{"formula": "TiPt2S5Se", "sg": "P3m1", "xc": "PBEsol+DMFT", "largest long-lived d-shell local moment in the paramagnetic state [Bohr magnetons]": 0.000, "largest instantaneous d-shell magnetic moment [Bohr magnetons]": 1.454}
{"formula": "AuMg2Rh", "sg": "Fm-3m", "case": "fixed Mg2AuAg cell", "xc": "PBEsol+DMFT", "largest long-lived d-shell local moment in the paramagnetic state [Bohr magnetons]": 0.105, "largest instantaneous d-shell magnetic moment [Bohr magnetons]": 0.980, "ratio of the quasiparticle effective mass to the band mass": 1.123}
{"formula": "TiPtSe3Te", "sg": "P3m1", "case": "on the lattice of HfPtSe3Te", "xc": "PBEsol+DMFT", "largest long-lived d-shell local moment in the paramagnetic state [Bohr magnetons]": 0.154, "largest instantaneous d-shell magnetic moment [Bohr magnetons]": 1.447, "ratio of the quasiparticle effective mass to the band mass": 1.136}
{"formula": "Ir2Nb3Ti3", "sg": "R32", "xc": "PBEsol+DMFT", "largest long-lived d-shell local moment in the paramagnetic state [Bohr magnetons]": 0.110, "largest instantaneous d-shell magnetic moment [Bohr magnetons]": 1.736, "ratio of the quasiparticle effective mass to the band mass": 1.111}
{"formula": "CNNb4", "sg": "P-3m1", "xc": "PBEsol+DMFT", "largest long-lived d-shell local moment in the paramagnetic state [Bohr magnetons]": 0.085, "largest instantaneous d-shell magnetic moment [Bohr magnetons]": 1.684, "ratio of the quasiparticle effective mass to the band mass": 1.093}
{"formula": "AgBa2FeO6", "sg": "Fm-3m", "xc": "PBEsol+DMFT", "remark": "not the ground state", "largest long-lived d-shell local moment in the paramagnetic state [Bohr magnetons]": 3.145, "largest instantaneous d-shell magnetic moment [Bohr magnetons]": 3.381}
{"formula": "Au2C2FeMn3", "sg": "Pm", "xc": "PBEsol+DMFT", "largest long-lived d-shell local moment in the paramagnetic state [Bohr magnetons]": 2.575, "largest instantaneous d-shell magnetic moment [Bohr magnetons]": 2.987}
{"formula": "TlCoCl3", "sg": "P63/mmc", "case": "-2.4% biaxial strain in the (10-10) plane", "xc": "PBEsol+DMFT", "largest long-lived d-shell local moment in the paramagnetic state [Bohr magnetons]": 2.830, "largest instantaneous d-shell magnetic moment [Bohr magnetons]": 2.862}
{"formula": "Ge2MoSi2W", "sg": "Amm2", "xc": "PBEsol+DMFT", "largest long-lived d-shell local moment in the paramagnetic state [Bohr magnetons]": 0.000, "largest instantaneous d-shell magnetic moment [Bohr magnetons]": 1.684, "ratio of the quasiparticle effective mass to the band mass": 1.034}
{"formula": "C40 chromium disilicide", "case": "ε_[11-20] = +1.5%, uniaxial", "xc": "PBEsol+DMFT", "largest long-lived d-shell local moment in the paramagnetic state [Bohr magnetons]": 0.060, "largest instantaneous d-shell magnetic moment [Bohr magnetons]": 1.808}
{"formula": "As2La2O2PdZn", "sg": "P-4m2", "case": "ε_[100] = -0.8%, uniaxial", "xc": "PBEsol+DMFT", "largest long-lived d-shell local moment in the paramagnetic state [Bohr magnetons]": 0.053, "largest instantaneous d-shell magnetic moment [Bohr magnetons]": 0.766, "ratio of the quasiparticle effective mass to the band mass": 1.023}
{"formula": "TaTi2W3", "sg": "P4/mmm", "xc": "PBEsol+DMFT", "largest long-lived d-shell local moment in the paramagnetic state [Bohr magnetons]": 0.149, "largest instantaneous d-shell magnetic moment [Bohr magnetons]": 1.597, "ratio of the quasiparticle effective mass to the band mass": 1.055}
{"formula": "Br4CrRb2", "sg": "I4/mmm", "case": "fixed Rb2CrCl4 cell", "xc": "PBEsol+DMFT", "largest long-lived d-shell local moment in the paramagnetic state [Bohr magnetons]": 3.936, "largest instantaneous d-shell magnetic moment [Bohr magnetons]": 4.038}
{"formula": "Cd3MnO4", "sg": "Pmmm", "xc": "PBEsol+DMFT", "largest long-lived d-shell local moment in the paramagnetic state [Bohr magnetons]": 4.858, "largest instantaneous d-shell magnetic moment [Bohr magnetons]": 4.872}
{"formula": "Hf2N2Ti", "sg": "R-3m", "case": "+2.25% shear, axes [0001] and [1-100]", "xc": "PBEsol+DMFT", "largest long-lived d-shell local moment in the paramagnetic state [Bohr magnetons]": 0.082, "largest instantaneous d-shell magnetic moment [Bohr magnetons]": 1.406, "ratio of the quasiparticle effective mass to the band mass": 1.052}
{"formula": "Cr2InN3Y6", "sg": "C2/m", "xc": "PBEsol+DMFT", "remark": "not the ground state", "largest long-lived d-shell local moment in the paramagnetic state [Bohr magnetons]": 4.608, "largest instantaneous d-shell magnetic moment [Bohr magnetons]": 4.659}
{"formula": "Sc5Co4Ni", "sg": "P4/mmm", "case": "+0.8% uniaxial strain along [100]", "xc": "PBEsol+DMFT", "largest long-lived d-shell local moment in the paramagnetic state [Bohr magnetons]": 0.326, "largest instantaneous d-shell magnetic moment [Bohr magnetons]": 1.441, "ratio of the quasiparticle effective mass to the band mass": 1.556}
{"formula": "GaNb2", "sg": "I4/mmm", "xc": "PBEsol+DMFT", "largest long-lived d-shell local moment in the paramagnetic state [Bohr magnetons]": 0.146, "largest instantaneous d-shell magnetic moment [Bohr magnetons]": 1.742, "ratio of the quasiparticle effective mass to the band mass": 1.122}
{"formula": "monoclinic nickel(II) tungstate", "case": "(010) plane strained biaxially by -0.75%", "xc": "PBEsol+DMFT", "remark": "not the ground state", "largest long-lived d-shell local moment in the paramagnetic state [Bohr magnetons]": 1.848, "largest instantaneous d-shell magnetic moment [Bohr magnetons]": 1.893}
{"formula": "SrNiSeO6", "sg": "P312", "xc": "PBEsol+DMFT", "largest long-lived d-shell local moment in the paramagnetic state [Bohr magnetons]": 0.046, "largest instantaneous d-shell magnetic moment [Bohr magnetons]": 1.176}
{"formula": "MgMoZn2", "sg": "P4/mmm", "xc": "PBEsol+DMFT", "largest long-lived d-shell local moment in the paramagnetic state [Bohr magnetons]": 0.136, "largest instantaneous d-shell magnetic moment [Bohr magnetons]": 1.744, "ratio of the quasiparticle effective mass to the band mass": 1.094}
{"formula": "AlN2Nb4Zn", "sg": "P-6m2", "xc": "PBEsol+DMFT", "largest long-lived d-shell local moment in the paramagnetic state [Bohr magnetons]": 0.144, "largest instantaneous d-shell magnetic moment [Bohr magnetons]": 1.719, "ratio of the quasiparticle effective mass to the band mass": 1.119}
{"formula": "AgRh2Zn3", "sg": "P4/mmm", "xc": "PBEsol+DMFT", "largest long-lived d-shell local moment in the paramagnetic state [Bohr magnetons]": 0.031, "largest instantaneous d-shell magnetic moment [Bohr magnetons]": 1.045, "ratio of the quasiparticle effective mass to the band mass": 1.090}
{"formula": "La6MnZnN2", "sg": "I4/mmm", "case": "+2.4% biaxial strain in the (110) plane", "xc": "PBEsol+DMFT", "largest long-lived d-shell local moment in the paramagnetic state [Bohr magnetons]": 3.744, "largest instantaneous d-shell magnetic moment [Bohr magnetons]": 3.836}